DFT results

Ni2In-type Mn2Sn, treated as non-magnetic | r²SCAN-L | computed band gap Eg 0.0 eV
Ti2CrN3 (I4/mmm, tetragonal), -2.25% biaxial strain parallel to (001), zero out-of-plane strain | LDA | computed band gap Eg 0.0 eV